DFT results

Formula & Symmetry & Case & Method & Remark & Substitution energy [eV] \\
\hline
Cd$_{2}$MgSTe$_{2}$ & No. 8 & Sb on the Te site (next to 2 Cd and 2 Mg), 1 in every 12 substituted & SevenNet-0+D3(BJ) (machine-learned potential) & - & 1.15 \\
Cd$_{4}$Se$_{2}$Te$_{3}$Zn & No. 5 & I on the Te site (site 3 of 3), 1 in every 9 substituted & SOGGA & doubtful: it includes the strain energy of another functional's geometry & 0.66 \\
PtRu & No. 129 & Ni on the Pt site, 1 in every 16 substituted & MACE-MPA-0 (machine-learned potential) & - & 0.23 \\
Br$_{3}$SbSr$_{3}$ & No. 221 & Sn on the Sb site, 1 in every 4 substituted & MACE-MPA-0 (machine-learned potential) & - & 1.48 \\
CdGeP$_{2}$ chalcopyrite & - & Na on the Cd site, 1 in every 10 substituted & r2SCAN & - & 1.02 \\
α-O$_{8}$V$_{2}$Zn$_{3}$ & - & Hg on the Zn site (site 2 of 2), 1 in every 6 substituted & TM & doubtful: it includes the strain energy of another functional's geometry & 2.94 \\
NiZn6 & Cmcm & Cd substituting for Zn (next to 2 Ni and 7 Zn), 1 in 24 & PBEsol & - & 0.17 \\
La2AgCu3 & Fmmm & Au substituting for Ag, 1 in 6 & PBEsol & - & -1.04 \\
Hg2Zn3S3Se2 & R3m & Br substituting for Se (site 1 of 2), 1 in 8 & PBEsol & - & 0.22 \\
CuAl7 & P4/mmm & Au substituting for Cu, 1 in 4 & r2SCAN+rVV10 & - & -0.28 \\
Fe$_{4}$MnNi$_{2}$Pt$_{3}$ & No. 12 & Co on the Ni site, 1 in every 6 substituted & PBEsol & - & 0.33 \\
C$_{7}$MoTa$_{6}$ & No. 12 & Sc on the Ta site (site 1 of 3), 1 in every 18 substituted & HSE06 & doubtful: the cell isn't fully relaxed & -0.89 \\
CsGaSe2 & C2/c & As substituting for Se, 1 in 16 & SevenNet-l3i5 (machine-learned potential) & - & 1.59 \\
6R-S$_{2}$Ta & - & Lu on the Ta site (site 1 of 2), 1 in every 8 substituted & rev-vdW-DF2 & doubtful: it includes the strain energy of another functional's geometry & -1.24 \\
Ru$_{2}$SnU$_{2}$ & No. 127 & Pb on the Sn site, 1 in every 6 substituted & r2SCAN & - & 0.66 \\
Sc3Hf2Sb3 & P63/mcm & Bi substituting for Sb, 1 in 12 & r2SCAN & - & 0.88 \\
tetragonal Si$_{2}$Y & - & Sb on the Si site, 1 in every 36 substituted & r2SCAN & doubtful & 1.16 \\
Mg3HgSe4 & Pmn21 & Cd substituting for Hg, 1 in 4 & HSE06 & doubtful: it includes the strain energy of another functional's geometry & -0.95 \\
MgNSr$_{3}$ & No. 166 & F on the N site, 1 in every 7 substituted & PBEsol & - & -4.90 \\
stannite-type Cu$_{2}$Se$_{4}$SnZn & - & Cl on the Se site, 1 in every 16 substituted & PET-OMat-S (machine-learned potential) & - & -0.20 \\
Hg5ZnTe6 & P3m1 & Ag substituting for Hg (site 3 of 5), 1 in 15 & r2SCAN & - & 0.45 \\
ZrPtS2Se2 & P-3m1 & Bi substituting for Se, 1 in 8 & OFR2 & doubtful: it includes the strain energy of another functional's geometry & 1.04 \\
Ge$_{3}$SiSn$_{3}$ & No. 8 & In on the Sn site (site 5 of 6), 1 in every 18 substituted & vdW-DF3-opt1 & doubtful: it includes the strain energy of another functional's geometry & 0.10 \\
O$_{2}$Ti-II & - & P on the Ti site, 1 in every 16 substituted & PBEsol & - & 4.59 \\